Computed values

formula	symmetry	case	method	remark	result
VTiSi4	#22	-	r2SCAN meta-GGA	-	density of states within about 0.2 eV of the Fermi energy 0.316 states/eV per atom
MoFe4	#87	-	GGA-PBEsol	-	density of states within about 0.2 eV of the Fermi energy 0.731 states/eV per atom; spin polarization near the Fermi level 9.03 %; arithmetic mean of the Voigt and Reuss shear moduli 97.83 GPa; Hill-averaged Young's modulus 257.2 GPa; C11 351.5 GPa; C12 146.9 GPa
Co2Pt	-	(001) film, about 11 Å thick	PBEsol+SOC	-	density of states within about 0.2 eV of the Fermi energy 1.310 states/eV per atom; maximum local spin moment 1.914 Bohr magnetons; highest atom-resolved orbital moment m_L in absolute value 0.141 Bohr magnetons
Ti2WRh(110) slab	#123	8.7-Å-thick slab	r2SCAN meta-GGA	-	density of states within about 0.2 eV of the Fermi energy 1.021 states/eV per atom
In3Se2S2(001) slab	#12	19.9-Å-thick slab	HSE06 hybrid DFT	-	density of states within about 0.2 eV of the Fermi energy 0.180 states/eV per atom
Sr2Ga3(100) slab	#43	13.0-Å-thick slab	r2SCAN meta-GGA	-	density of states within about 0.2 eV of the Fermi energy 0.601 states/eV per atom
Hf4TaN4	I4/m	(001) surface, 9.1 Å film	SCAN+rVV10	-	density of states within about 0.2 eV of the Fermi energy 0.284 states/eV per atom
V3C	-	(100) surface slab, film thickness ~8 Å	r2SCAN meta-GGA	-	density of states within about 0.2 eV of the Fermi energy 0.699 states/eV per atom; spin polarization near the Fermi level -18.73 %; maximum local spin moment 1.452 Bohr magnetons
Ba2Cu3O5(100) slab	#65	7.9-Å-thick slab	GGA-PBEsol	-	density of states within about 0.2 eV of the Fermi energy 0.775 states/eV per atom
TiPt2Cu(110) slab	#123	4.6-Å-thick slab	r²SCAN+SOC	-	density of states within about 0.2 eV of the Fermi energy 0.388 states/eV per atom
Au8Ag	-	(110) surface slab, thickness ≈ 12 Å, indexed as {100} in the underlying cubic cell, Cu substituted for the outermost Au	r2SCAN meta-GGA	-	density of states within about 0.2 eV of the Fermi energy 0.304 states/eV per atom
MgAg4Al2(0001) slab	#166	20.8-Å-thick slab	v2-sregTM	-	density of states within about 0.2 eV of the Fermi energy 0.276 states/eV per atom
Ti2Co7(001) slab	#69	5.8-Å-thick slab	GGA-PBEsol	doubtful	density of states within about 0.2 eV of the Fermi energy 1.323 states/eV per atom; spin polarization near the Fermi level -56.20 %; maximum local spin moment 1.580 Bohr magnetons
Mg2Y3Ag	P4/mmm	(110) surface, 7.8 Å film	BEEF-vdW	-	density of states within about 0.2 eV of the Fermi energy 1.272 states/eV per atom
Hf5Fe4Cu	P4/mmm	-	HISS	-	density of states within about 0.2 eV of the Fermi energy 0.251 states/eV per atom
ScPtAgZn(110) slab	#216	4.5-Å-thick slab	GGA-PBEsol	-	density of states within about 0.2 eV of the Fermi energy 0.653 states/eV per atom
NiPtBi2(11-20) slab	#164	10.7-Å-thick slab	r2SCAN meta-GGA	-	density of states within about 0.2 eV of the Fermi energy 0.545 states/eV per atom
Y3Ge2(101) slab	#127	3.7-Å-thick slab	GGA-PBEsol	-	density of states within about 0.2 eV of the Fermi energy 1.279 states/eV per atom
Y3PtAu2In3(10-10) slab	#189	6.6-Å-thick slab	DFT-LDA	doubtful	density of states within about 0.2 eV of the Fermi energy 1.102 states/eV per atom
MgYAl	P-62m	(10-10) surface, 12.6 Å film	GGA-PBEsol	-	density of states within about 0.2 eV of the Fermi energy 0.775 states/eV per atom
SrLa2(110) slab	#139	5.3-Å-thick slab	r²SCAN+SOC	doubtful	density of states within about 0.2 eV of the Fermi energy 1.706 states/eV per atom
FePt2(001) slab	#139	11.3-Å-thick slab	GGA-PBEsol	-	density of states within about 0.2 eV of the Fermi energy 0.816 states/eV per atom; spin polarization near the Fermi level -26.98 %; maximum local spin moment 3.047 Bohr magnetons
SrGa2Si2	P-3m1	(11-20) surface, 6.3 Å film	HSE06 hybrid DFT	-	density of states within about 0.2 eV of the Fermi energy 0.145 states/eV per atom
Pd6Al5(001) slab	#71	6.4-Å-thick slab	v2-sregTM	doubtful	density of states within about 0.2 eV of the Fermi energy 0.411 states/eV per atom